Q: What does r2SCAN+rVV10 give for the band of the antisymmetric N-C stretch of CH3 bonded to N (mixed with the rock of CH3 bonded to N; one mode per cell) at the reacting site before the step NMe2* → NMe* + CH3* (earlier: NMe2 is adsorbed alone) on bare Ru(0001) (1.0 nm² cell)?
A: The average bond length for the stretching mode is 1.464 Å, the axial component of the bond's Cartesian interatomic force constant is 18.3 eV/Å² and the contribution of the assigned motion to the band is 62 %.

Q: What does r2SCAN+rVV10 give for the band of the C-C stretch of CH3 bonded to C (mixed with the rock of CH3 bonded to C; the higher in wavenumber of 2 such; one mode per cell) at the reacting site after the step O-H* + Ru(EtCp)(dmpd) → O-Ru(EtCp)* + Hdmpd (dmpd = 2,4-dimethylpentadienyl) on hydroxyl-terminated monoclinic HfO2(-111) with 2.3 terminal and 2.3 bridged OH per nm² (simulation cell of 1.3 nm²) (remark: the product may have lower forms)?
A: The average bond length for the stretching mode is 1.522 Å, the axial component of the bond's Cartesian interatomic force constant is 18.7 eV/Å² and the contribution of the assigned motion to the band is 33 %.

Task: estimate the r2SCAN+rVV10 result for the band of the Hf-O stretch of O bonded to Hf and Zn (one mode per cell) at the reacting site after the step O-H* + HfCl4 → O-HfCl3* + HCl on hydroxylated wurtzite ZnO(0001), with 5.6 bridging OH per nm² (1.1 nm² cell) (remark: the slab has an unscreened polarization field; the product may have lower forms).
Answer: average bond length for the stretching mode 1.854 Å and axial component of the bond's Cartesian interatomic force constant 30.6 eV/Å²

Task: estimate the r2SCAN+rVV10 result for the band of the antisymmetric Si-C stretch of CH3 bonded to Si (mixed with the rock of CH3 bonded to Si; 2 modes per cell) at the reacting site after the step Si-H* + SiMe3(NMe2) → Si-SiMe3* + HNMe2 on H-passivated Si(100)-2×1 surface made up of H–Si–Si–H dimers (simulation cell of 1.2 nm²) (remark: the product may have lower forms).
Answer: average bond length for the stretching mode 1.874 Å, axial component of the bond's Cartesian interatomic force constant 14.1 eV/Å² and contribution of the assigned motion to the band 52 %

Task: estimate the r2SCAN+rVV10 result for the band of the Si-O stretch of OH bonded to Si (mixed with the bend of OH bonded to Si; one mode per cell) at the reacting site after the step O-Hf(OMe)3* → O-HfH(OMe)2* + H2C=O (earlier: Hf(OMe)4 monomer binds at O-H and loses OMe as MeOH) on α-cristobalite SiO2(101) surface with 4.9 single silanol groups per nm² (simulation cell of 1.6 nm²) (remark: the product may have lower forms).
Answer: average bond length for the stretching mode 1.614 Å, axial component of the bond's Cartesian interatomic force constant 28.1 eV/Å² and contribution of the assigned motion to the band 45 %

Task: estimate the PBEsol result for the band of the antisymmetric C-H stretch of CH3 bonded to Si (6 modes per cell) at the reacting site after the step O-H* + SiMe3(NMe2) → O-SiMe3* + HNMe2 on (OH + H)/AlN(10-10) at full coverage (one OH atop each surface Al, one H atop each surface N) (simulation cell of 0.9 nm²) (remark: the product may have lower forms).
Answer: average bond length for the stretching mode 1.104 Å

Q: What does PBEsol give for the band of the C-H stretch of CH2 bonded to two C (the 3rd highest in wavenumber of 3 such; one mode per cell) at the reacting site after the step Ru(EtCp)2 → C14H17Ru* + H* (Ru(EtCp)2 dissociates at a C-H bond of an ethyl's CH3) on Ir(111) surface with a (2×2) overlayer of O in fcc hollows at 0.25 ML coverage (simulation cell of 1.0 nm²) (remark: the product may have lower forms)?
A: The average bond length for the stretching mode is 1.123 Å.

Task: estimate the r2SCAN+rVV10 result for the band of the C-H stretch of CH bonded to three C (16 modes per cell) on diamond(100)-(2×1), with one H on each dimer atom (simulation cell of 1.0 nm²).
Answer: average bond length for the stretching mode 1.097 Å and axial component of the bond's Cartesian interatomic force constant 28.9 eV/Å²

Task: estimate the PBEsol result for the band of the Ge-Cl stretch of Cl bonded to Ge (2 modes per cell) at the reacting site after the step MoO2Cl* → MoO2* + Cl* (earlier: MoO2Cl2 dissociates at its bond to Cl) on bare Ge(100), with buckled dimers (p(2×2)) (1.3 nm² cell) (remark: the product may have lower forms).
Answer: average bond length for the stretching mode 2.183 Å

Q: What does rev-vdW-DF2 give for the band of the antisymmetric Ti-O stretch of OH bonded to three Ti (2 modes per cell) at the reacting site before the step O-H* + SiMe3(NMe2) → O-SiMe3* + HNMe2 on TiN(111) with a full layer of O where the next N would be and H on 1/3 of those O (simulation cell of 0.9 nm²) (remark: an idealized termination)?
A: The average bond length for the stretching mode is 2.133 Å.

Task: estimate the rev-vdW-DF2 result for the band of the C-C stretch of CH2 bonded to C and Ru (mixed with the umbrella of CH3 bonded to C; scissor of CH2 bonded to C and Ru; the higher in wavenumber of 2 such; one mode per cell) at the reacting site after the step Ru(dmbd)(CO)3 → Ru(dmbd)(CO)2* + CO (dmbd = 2,3-dimethylbutadiene) on β-Si3N4(0001) surface terminated with 6.0 NH2 and 6.0 NH per nm² (simulation cell of 1.5 nm²) (remark: the product may have lower forms).
Answer: average bond length for the stretching mode 1.449 Å

Task: estimate the PBEsol result for the band of the Mo-O stretch of O bonded to Mo (mixed with the bend of OH bonded to Si; one mode per cell) at the reacting site after the step O-H* + MoO2Cl2 → O-MoO2Cl* + HCl on 4H-SiC(0001) passivated with one OH group per surface silicon (simulation cell of 1.0 nm²) (remark: an idealized termination; the product may have lower forms).
Answer: average bond length for the stretching mode 1.702 Å

Task: estimate the PBEsol result for the band of the O-H stretch of hydrogen-bonded OH bonded to two Al (the higher in wavenumber of 2 such; one mode per cell) on amorphous Al2O3 with 7.2 OH per nm² (1.1 nm² cell) (remark: one small patch, and a learned potential made the glass).
Answer: average bond length for the stretching mode 0.995 Å

Q: What does PBEsol give for the band of the O-H stretch of OH bonded to three La (the lower in wavenumber of 2 such; one mode per cell) at the reacting site before the step O-H* + MoO2Cl2 → O-MoO2Cl* + HCl on hydroxylated hexagonal La2O3(0001), with 10.0 OH per nm² (1.2 nm² cell) (remark: one of several forms of this termination)?
A: The average bond length for the stretching mode is 0.975 Å.

Task: estimate the r2SCAN+rVV10 result for the band of the Hf-O stretch of OH bonded to Hf and Zr (mixed with the bend of OH bonded to Hf and Zr; Hf-O stretch of O bonded to Hf and two Zr; one mode per cell) at the reacting site after the step O-H* + HfCl4 → O-HfCl3* + HCl on hydroxylated monoclinic ZrO2(-111) (bridging OH density 4.5 nm⁻²) (simulation cell of 1.3 nm²) (remark: the product may have lower forms).
Answer: average bond length for the stretching mode 2.062 Å and axial component of the bond's Cartesian interatomic force constant 10.5 eV/Å²

Task: estimate the PBEsol result for the band of the antisymmetric Mo-O stretch of O bonded to Ga and Mo (mixed with the Ga-O stretch of O bonded to Ga and Mo; one mode per cell) at the reacting site after the step O-H* + O-MoO2Cl* → (O)2MoO2* + HCl (earlier: MoO2Cl2 binds at O-H and loses Cl as HCl) on amorphous InGaZnO4 with a surface OH density of 6.9 nm⁻² (simulation cell of 1.2 nm²) (remark: one small patch, and a learned potential made the glass; the product may have lower forms).
Answer: average bond length for the stretching mode 1.848 Å

Q: What does PBEsol give for the band of the C-H stretch of CH3 bonded to three Mo (the lower in wavenumber of 2 such; one mode per cell) at the reacting site after the step Pt(MeCp)Me3 → Pt(MeCp)Me2* + Me* on bare Mo(110) (1.1 nm² cell) (remark: other bonds also changed, which the equation doesn't show; the product may have lower forms)?
A: The average bond length for the stretching mode is 1.143 Å.

Q: What does PBEsol give for the band of the S-H stretch of weakly hydrogen-bonded SH bonded to three Zn (one mode per cell) at the reacting site before the step S-H* + HfCl4 → S-HfCl3* + HCl on H2S-covered zinc-blende ZnS(110) (one molecule per topmost Zn, degree of dissociation into SH and H equal to 1/3) (simulation cell of 1.2 nm²)?
A: The average bond length for the stretching mode is 1.373 Å.